{"formula": "a-SiO2 with 4.1 surface OH sites per nm²", "case": "band of the Si-O stretch of O bonded to Hf and Si (mixed with the C-C stretch of CH3 bonded to C; the higher in wavenumber of 2 such; 2 modes per cell) at the reacting site after the step O-H* + (O)2Hf(NEtMe)2* → (O)3Hf(NEtMe)* + HNEtMe (earlier: Hf(NEtMe)4 binds at O-H and loses NEtMe as HNEtMe, then the grafted group loses NEtMe as HNEtMe to another O-H), 1.5 nm² cell", "xc": "rev-vdW-DF2", "remark": "one small patch, and a learned potential made the glass; the product may have lower forms", "mean length of the stretching bonds [Å]": 1.610}
{"formula": "pristine Ge(001)(2×1)", "case": "band of the Ge-Si stretch of SiH bonded to two Cl and Ge (one mode per cell) at the reacting site after the step SiH2Cl2(g) → SiHCl2* + H* (at the two atoms of one dimer (bare Ge and bare Ge)), 2.6 nm² cell", "xc": "rev-vdW-DF2", "remark": "the product may have lower forms", "mean length of the stretching bonds [Å]": 2.373}
{"formula": "4H-SiC(0001):H (1 H per top Si)", "case": "band of the antisymmetric C-H stretch of CH3 bonded to N (the 3rd highest in wavenumber of 3 such; 6 modes per cell) at the reacting site after the step Si-H* + Hf(NMe2)4 → Si-Hf(NMe2)3* + HNMe2, 1.0 nm² cell", "xc": "rev-vdW-DF2", "remark": "the product may have lower forms", "mean length of the stretching bonds [Å]": 1.110}
{"formula": "a-InGaZnO4 with 6.9 surface OH sites per nm²", "case": "band of the antisymmetric Mo-O stretch of O bonded to Mo (one mode per cell) at the reacting site before the step O-MoO2Cl* + H2O → O-MoO2(OH)* + HCl (earlier: MoO2Cl2 binds at O-H and loses Cl as HCl), 1.2 nm² cell", "xc": "rev-vdW-DF2", "remark": "one small patch, and a learned potential made the glass", "mean length of the stretching bonds [Å]": 1.720}
{"formula": "p(2×2)-O on Ir(111) at a quarter monolayer in fcc hollows", "case": "band of the symmetric Ir-O stretch of OH bonded to two Ir (one mode per cell) at the reacting site after the step RuCp2 → C10H9Ru* + H* (RuCp2 dissociates at a C-H bond of a ring), 1.0 nm² cell", "xc": "DFT-PBEsol", "remark": "the product may have lower forms", "mean length of the stretching bonds [Å]": 2.124}
{"formula": "bare Ru(0001)", "case": "band of the C-O stretch of O bonded to C and Ru (mixed with the C-C stretch of CH bonded to two C and Ru; the lower in wavenumber of 2 such; one mode per cell) at the reacting site after the step Cu(acac)2 → Cu(acac)* + acac*, 1.0 nm² cell", "xc": "r²SCAN+rVV10", "remark": "the product may have lower forms", "mean length of the stretching bonds [Å]": 1.305, "Cartesian force constant between the bond's two atoms (along the bond) [eV/Å²]": 32.2, "share of the named motion in the band [%]": 59}
{"formula": "NH2/NH-terminated β-Si3N4(0001) (6.0 NH2 nm⁻², 6.0 NH nm⁻²)", "case": "band of the antisymmetric Si-N stretch of NH bonded to two Si (one mode per cell) at the reacting site before the step N-H* + HfCl4 → N-HfCl3* + HCl, 1.5 nm² cell", "xc": "rev-vdW-DF2", "mean length of the stretching bonds [Å]": 1.718}
{"formula": "clean alpha-Al2O3 (0001)", "case": "band of the Hf-Cl stretch of Cl bonded to Hf (mixed with the motion of the slab's own bonds; 2 modes per cell) at the reacting site before the step HfCl3* → HfCl2* + Cl* (earlier: HfCl4 dissociates at its bond to Cl), 1.4 nm² cell", "xc": "r²SCAN+rVV10", "remark": "other bonds also changed, which the equation doesn't show", "mean length of the stretching bonds [Å]": 2.319, "Cartesian force constant between the bond's two atoms (along the bond) [eV/Å²]": 14.4}
{"formula": "pristine Mo(110)", "case": "band of the symmetric C-H stretch of CH3 bonded to O (one mode per cell) at the reacting site before the step OMe* + H* → MeOH (earlier: MeOH dissociates at a bond to H), 1.1 nm² cell", "xc": "rev-vdW-DF2", "mean length of the stretching bonds [Å]": 1.102}
{"formula": "pristine Rh(111)", "case": "band of the antisymmetric Rh-O stretch of O bonded to C and three Rh (mixed with the skeletal bend at Rh bonded to O and 9 Rh; the higher in wavenumber of 2 such; one mode per cell) at the reacting site before the step OMe* + H* → MeOH (earlier: MeOH dissociates at a bond to H), 1.0 nm² cell", "xc": "r²SCAN+rVV10", "mean length of the stretching bonds [Å]": 2.101, "Cartesian force constant between the bond's two atoms (along the bond) [eV/Å²]": 5.5, "share of the named motion in the band [%]": 62}
{"formula": "AlN(10-10), with one NH2 on each top Al and one H on each top N", "case": "band of the Al-N stretch of NH2 bonded to Al and Mo (mixed with the wag of NH2 bonded to Al; 2 modes per cell) at the reacting site after the step N-H* + MoO2Cl2 → N-MoO2Cl* + HCl, 0.9 nm² cell", "xc": "r²SCAN+rVV10", "remark": "the product may have lower forms", "mean length of the stretching bonds [Å]": 1.901, "Cartesian force constant between the bond's two atoms (along the bond) [eV/Å²]": 10.2}
{"formula": "pristine Cu(111)", "case": "band of the antisymmetric Ru-O stretch of O bonded to three Cu and Ru (mixed with the symmetric Cu-O stretch of O bonded to three Cu; antisymmetric Cu-O stretch of O bonded to three Cu and Ru; one mode per cell) at the reacting site after the step RuO4 → RuO3* + O*, 0.9 nm² cell", "xc": "r²SCAN+rVV10", "remark": "the product may have lower forms", "mean length of the stretching bonds [Å]": 1.897, "Cartesian force constant between the bond's two atoms (along the bond) [eV/Å²]": 12.7, "share of the named motion in the band [%]": 40}
{"formula": "OH-terminated monoclinic HfO2(001) (7.6 bridging OH nm⁻²)", "case": "band of the antisymmetric Mo-O stretch of O bonded to two Hf and Mo (mixed with the symmetric Hf-O stretch of O bonded to two Hf and Mo; the lower in wavenumber of 2 such; one mode per cell) at the reacting site after the step O-H* + O-MoO2Cl* → (O)2MoO2* + HCl (earlier: MoO2Cl2 binds at O-H and loses Cl as HCl), 1.1 nm² cell", "xc": "DFT-PBEsol", "remark": "the product may have lower forms", "mean length of the stretching bonds [Å]": 1.981}
{"formula": "pristine Si(001)(2×1)", "case": "band of the Sn-H stretch of SnH bonded to three Si (one mode per cell) at the reacting site after the step GeH4(g) → GeH3* + H* (at the two atoms of one dimer (bare Si and bare Sn)), 2.4 nm² cell", "xc": "rev-vdW-DF2", "remark": "the product may have lower forms", "mean length of the stretching bonds [Å]": 1.731}
{"formula": "bare (100) surface of MgO", "case": "band of the C-H stretch of CH3 bonded to N (the 2nd highest in wavenumber of 3 such; 2 modes per cell) at the reacting site after the step SiMe3(NMe2) → SiMe3* + NMe2*, 1.4 nm² cell", "xc": "r²SCAN+rVV10", "remark": "the product may have lower forms", "mean length of the stretching bonds [Å]": 1.109, "Cartesian force constant between the bond's two atoms (along the bond) [eV/Å²]": 24.9}
{"formula": "hydroxyl-terminated wurtzite-type ZnO(10-10) with 3.0 terminal and 3.0 bridged OH per nm² plus 3.0 coadsorbed H2O per nm²", "case": "band of the Zn-O stretch of OH2 bonded to Zn (mixed with the antisymmetric Zn-O stretch of OH bonded to three Zn; 4 modes per cell), 1.3 nm² cell", "xc": "DFT-PBEsol", "mean length of the stretching bonds [Å]": 2.009}
{"formula": "GaAs(110) with all Ga on-top sites singly occupied by OH and all As on-top sites by H", "case": "band of the Ga-O stretch of O bonded to Ga and Mo (mixed with the skeletal bend at Mo bonded to Cl and three O; one mode per cell) at the reacting site after the step O-H* + MoO2Cl2 → O-MoO2Cl* + HCl, 1.4 nm² cell", "xc": "rev-vdW-DF2", "remark": "the product may have lower forms", "mean length of the stretching bonds [Å]": 1.907}
{"formula": "clean hexagonal La2O3(0001)", "case": "band of the Hf-Cl stretch of Cl bonded to Hf and La (one mode per cell) at the reacting site after the step HfCl4 → HfCl3* + Cl*, 1.2 nm² cell", "xc": "r²SCAN+rVV10", "remark": "other bonds also changed, which the equation doesn't show; the product may have lower forms", "mean length of the stretching bonds [Å]": 2.434, "Cartesian force constant between the bond's two atoms (along the bond) [eV/Å²]": 8.1}